Computed values

At the r²SCAN+rVV10 with HSE06 band edges level, chalcopyrite MgGeP2(100) on trigonal Mg3Nb6O11(0001) shows a valence-band offset (MgGeP2 minus Mg3Nb6O11) of -0.330 eV and a conduction-band offset (MgGeP2 minus Mg3Nb6O11) of 0.574 eV. At the r²SCAN+rVV10 with HSE06 band edges level, rhombohedral Ga2O3(10-11) on rhombohedral Al2O3(01-12), coincidence cell 3 shows a valence-band offset (Ga2O3 minus Al2O3) of -0.260 eV and a conduction-band offset (Ga2O3 minus Al2O3) of -3.82 eV. Experimentally, the interface of Al2O3 with Ga2O3 has a valence band offset of 0.86 eV (Al2O3's edge is the higher, single crystal, Al2O3 by PVD, XPS Kraut method). Experimentally, the interface of Ga2O3 with Al2O3 has a conduction band offset of 2.23 eV (Al2O3's edge is the higher, film, ALD Al2O3, type I, error 0.6 eV, XPS and REELS gaps). According to r²SCAN+rVV10 with HSE06 band edges, orthorhombic SiS2(010) on tetragonal AlInP2(001) [zincblende (100)] has a valence-band offset (SiS2 minus AlInP2) of -2.38 eV and a conduction-band offset (SiS2 minus AlInP2) of -0.691 eV. According to r²SCAN+rVV10 with HSE06 band edges, monoclinic LaNbO4(110) on cubic Si(111), coincidence cell 2 has a valence-band offset (LaNbO4 minus Si) of -2.22 eV and a conduction-band offset (LaNbO4 minus Si) of 1.92 eV. According to r²SCAN+rVV10 with HSE06 band edges, I-42d CaGeN2(110) on Fd-3m Ge(111), fit 2 has a valence-band offset (CaGeN2 minus Ge) of -1.95 eV and a conduction-band offset (CaGeN2 minus Ge) of 1.39 eV. At the r²SCAN+rVV10 with HSE06 band edges level, orthorhombic LiC(011) on tetragonal Ba3SiO5(001) shows a valence-band offset (LiC minus Ba3SiO5) of -2.48 eV and a conduction-band offset (LiC minus Ba3SiO5) of -2.78 eV. According to r²SCAN+rVV10 with HSE06 band edges, C2/m CuNbO3(110) on C2/c Y2SiO5(10-1) has a valence-band offset (CuNbO3 minus Y2SiO5) of 2.13 eV and a conduction-band offset (CuNbO3 minus Y2SiO5) of -2.19 eV. According to r²SCAN+rVV10 with HSE06 band edges, I41/amd TiO2(112) on P-4m2 Si3Ge(110) [diamond structure (100)] has a valence-band offset (TiO2 minus Si3Ge) of -3.48 eV and a conduction-band offset (TiO2 minus Si3Ge) of -0.714 eV. At the r²SCAN+rVV10 with HSE06 band edges level, cubic Ge(110) on orthorhombic Sr3GeO(100) shows a valence-band offset (Ge minus Sr3GeO) of -0.121 eV and a conduction-band offset (Ge minus Sr3GeO) of -0.108 eV. At the r²SCAN+rVV10 with HSE06 band edges level, tetragonal BaSe3(100) on pyrochlore-type La2Zr2O7(110), coincidence cell 2 shows a valence-band offset (BaSe3 minus La2Zr2O7) of 2.13 eV and a conduction-band offset (BaSe3 minus La2Zr2O7) of -1.56 eV. At the r²SCAN+rVV10 with HSE06 band edges level, cubic Cs2TeCl6(100) on cubic ScN(100) shows a valence-band offset (Cs2TeCl6 minus ScN) of -2.09 eV and a conduction-band offset (Cs2TeCl6 minus ScN) of 0.173 eV. At the r²SCAN+rVV10 with HSE06 band edges level, cubic CsBr(100) on cubic MgSe(100) shows a valence-band offset (CsBr minus MgSe) of -2.38 eV and a conduction-band offset (CsBr minus MgSe) of 0.653 eV. According to r²SCAN+rVV10 with HSE06 band edges, F-43m BN(110) on P42/m PdS(101) has a valence-band offset (BN minus PdS) of -1.34 eV and a conduction-band offset (BN minus PdS) of 3.57 eV. According to r²SCAN+rVV10 with HSE06 band edges, orthorhombic Bi2SiO5(100) on hexagonal ZnO(11-20) has a valence-band offset (Bi2SiO5 minus ZnO) of -0.405 eV and a conduction-band offset (Bi2SiO5 minus ZnO) of 0.811 eV. According to r²SCAN+rVV10 with HSE06 band edges, tetragonal LuPO4(100) on monoclinic Y2GeO5(20-1) has a valence-band offset (LuPO4 minus Y2GeO5) of -0.742 eV and a conduction-band offset (LuPO4 minus Y2GeO5) of 1.69 eV. According to r²SCAN+rVV10 with HSE06 band edges, Amm2 BaTiO3(010) on Pna21 CdP2(100) has a valence-band offset (BaTiO3 minus CdP2) of -2.62 eV and a conduction-band offset (BaTiO3 minus CdP2) of -1.22 eV. According to r²SCAN+rVV10 with HSE06 band edges, cubic SrO(100) on cubic BeSe(100) has a valence-band offset (SrO minus BeSe) of -1.94 eV and a conduction-band offset (SrO minus BeSe) of -0.501 eV. At the r²SCAN+rVV10 with HSE06 band edges level, orthorhombic Si2CN4(100) on cubic CaO(100) shows a valence-band offset (Si2CN4 minus CaO) of 0.968 eV and a conduction-band offset (Si2CN4 minus CaO) of 1.42 eV. According to r²SCAN+rVV10 with HSE06 band edges, Pnma CaTiO3(001) on Pnma LaFeO3(100) has a valence-band offset (CaTiO3 minus LaFeO3) of -1.03 eV and a conduction-band offset (CaTiO3 minus LaFeO3) of -0.766 eV. According to r²SCAN+rVV10 with HSE06 band edges, pyrochlore-type La2Zr2O7(110) on tetragonal CuGaS2(110) has a valence-band offset (La2Zr2O7 minus CuGaS2) of -2.11 eV and a conduction-band offset (La2Zr2O7 minus CuGaS2) of 1.26 eV. At the r²SCAN+rVV10 with HSE06 band edges level, monoclinic Y2MoO6(100) on tetragonal Ca4Sb2O(001) shows a valence-band offset (Y2MoO6 minus Ca4Sb2O) of -2.82 eV and a conduction-band offset (Y2MoO6 minus Ca4Sb2O) of -0.848 eV. According to r²SCAN+rVV10 with HSE06 band edges, I-42d CuInTe2(110) on I4/mmm SrO2(001) has a valence-band offset (CuInTe2 minus SrO2) of 1.95 eV and a conduction-band offset (CuInTe2 minus SrO2) of -1.92 eV. At the r²SCAN+rVV10 with HSE06 band edges level, cubic PbS(100) on NaCl-type NdN(100) (remark: 4f levels left out) shows a valence-band offset (PbS minus NdN) of 0.0882 eV and a conduction-band offset (PbS minus NdN) of 0.0363 eV. According to r²SCAN+rVV10 with HSE06 band edges, monoclinic ScAl3N4(010) [wurtzite (11-20)] on tetragonal CuAlS2(101) has a valence-band offset (ScAl3N4 minus CuAlS2) of -0.765 eV and a conduction-band offset (ScAl3N4 minus CuAlS2) of 1.14 eV.